Simulation summary

| crystal | case | theory | remark | result |
|---|---|---|---|---|
| the aqueous oxidation of the Si-Si bond of SiH(SiH3)(OH)-SiH3 (a cluster model of silicon) by HO2⁻ | 3 further explicit waters, etchant at 1 mol/L, multistep oxidation | DLPNO-CCSD(T)/CBS//B3LYP-D4 plus ωB97M-V/SMD solvation | this method missed its lab check | Gibbs energy barrier at 25 °C (largest rise from the reactants or any minimum reached first) 34.1 kJ/mol; log10 of the Eyring rate per bond in s⁻¹ (25 °C, 1 mol/L of etchant) 6.8 |
| Ge–Ge scission by NH3 in aqueous media (germanium modeled as the GeH2(GeH3)–GeH3 cluster) | with 3 extra explicit water molecules and 1 M etchant, via a direct route with no adduct, other than the lowest route identified | ωB97M-V/SMD//B3LYP-D4 | this method missed its lab check; rough, as a constrained structure stands in for a saddle; ωB97M-V's barriers for Ge and SiGe are far above those from measured etch rates | Gibbs energy barrier at 25 °C (largest rise from the reactants or any minimum reached first) 157.0 kJ/mol |